Computed values

## amorphous Al<sub>2</sub>O<sub>3</sub> with 7.2 OH/nm², reaction [C5H7O2]* + Mo(PhEt)2 → [C5H7O2]Mo(PhEt)* + PhEt (Mo(PhEt)2 = bis(ethylbenzene)molybdenum) at a full inhibitor layer of acetylacetone (enol) (bound by Hacac + OH* → C5H7O2* + H2O; 3.6 per nm²), lateral cell area 1.11 nm², under 10 Pa of gas
transition-state theory on rev-vdW-DF2//r²SCAN+rVV10 results
remark: not checked against measurements; from a constrained structure, not a true saddle; one patch of a glass that a learned potential made; the slab has a lower form; the top may be a constrained point on the way into the layer; the true top may be higher; with estimated vibrations
log10 γ (γ = reaction probability per collision) at 250 °C: -23.7

## bare TiN(100), reaction [C2H5O]* + Ru(PhEt)(Et-chd) → [C2H5O]Ru(PhEt)* + Et-chd (Ru(PhEt)(Et-chd) = (1-ethyl-1,4-cyclohexadiene)(ethylbenzene)ruthenium) at a full inhibitor layer of ethanol (bound by EtOH → C2H5O* + ½ H2; 6.7 per nm²), 1.78 nm² cell, gas at 10 Pa
transition-state theory on rev-vdW-DF2//r²SCAN+rVV10 results
remark: not checked against measurements; from a constrained structure, not a true saddle; with estimated vibrations
log10 γ (γ = reaction probability per collision) at 250 °C: -59.9

## gas-phase reaction SiCl(CH3)3 + SiF(OH)(OSiH3)2 → Si(CH3)3(OSiF(OSiH3)2) + HCl, second reactant: a molecular model of a silanol beside a fluoride; surface modeled: silica
transition-state theory with Eckart tunneling on ωB97M-V//ωB97X-D3(BJ) results
remark: not checked against measurements
log10 of the per-collision reaction probability at 100 °C in the high-pressure limit: -22.2
log10 of the per-collision reaction probability at 200 °C in the high-pressure limit: -19.1
log10 of the per-collision reaction probability at 300 °C in the high-pressure limit: -17.1
log10 of the per-collision reaction probability at 400 °C in the high-pressure limit: -15.6

## protonolysis reaction SiHCl<sub>3</sub>(g) + H<sub>2</sub>O<sub>2</sub>(g) → SiHCl<sub>2</sub>OOH(g) + HCl(g)
transition-state theory with Eckart tunneling on ωB97M-V//ωB97X-D3(BJ) results
remark: this method missed its lab check on rates
log10 of the per-collision reaction probability at 100 °C in the high-pressure limit: -16.6
log10 of the per-collision reaction probability at 200 °C in the high-pressure limit: -14.1
log10 of the per-collision reaction probability at 300 °C in the high-pressure limit: -12.5
log10 of the per-collision reaction probability at 400 °C in the high-pressure limit: -11.3